Relaxed structures from a DFT study of the aqueous cleavage of the Si-N bond of SiF3-N(SiH3)2 (a cluster model of silicon nitride) by F⁻; no further explicit waters

They can include metastable forms and fragments. Learned potentials proposed many of the starting structures.

The reactants' complex (4 F, 6 H, 1 N and 3 Si atoms, charge -1, singlet), relaxed in B3LYP-D4 in a continuum of water:
14
pbc="F F F"
F 0.602 -1.39 -2.402
Si -0.303 -1.177 -1.108
F -0.28 -2.563 -0.328
F -1.77 -0.979 -1.687
N 0.218 0.07 -0.116
Si 0.106 1.758 -0.642
Si 0.946 -0.224 1.473
F -3.181 -1.278 1.499
H 1.457 2.36 -0.68
H -0.751 2.519 0.294
H -0.49 1.743 -1.999
H -0.042 -0.815 2.401
H 2.109 -1.13 1.336
H 1.378 1.106 1.958

The products' complex (4 F, 6 H, 1 N and 3 Si atoms, charge -1, singlet), relaxed in B3LYP-D4 in a continuum of water:
14
pbc="F F F"
F 2.539 2.1 0.301
Si 2.24 0.575 0.551
F 3.607 -0.15 0.856
F 1.313 0.403 1.805
N -1.794 -0.295 0.106
Si -1.457 1.2 -0.522
Si -1.181 -1.833 -0.002
F 1.628 -0.073 -0.741
H -2.552 2.198 -0.281
H -1.215 1.265 -2.01
H -0.239 1.9 0.038
H 0.065 -2.112 0.801
H -0.807 -2.305 -1.386
H -2.148 -2.875 0.486

An intermediate (4 F, 6 H, 1 N and 3 Si atoms, charge -1, singlet), relaxed in B3LYP-D4 in a continuum of water:
14
pbc="F F F"
F 1.071 0.417 -2.079
Si -0.493 0.568 -1.415
F -2.088 0.756 -0.842
F -0.465 2.169 -1.781
N 0.043 -0.048 0.122
Si -1.08 -0.091 1.461
Si 1.69 -0.611 0.288
F -1.063 -0.409 -2.605
H -1.617 1.249 1.803
H -0.336 -0.576 2.652
H -2.212 -1.026 1.248
H 2.019 -1.708 -0.655
H 1.837 -1.16 1.66
H 2.696 0.47 0.143
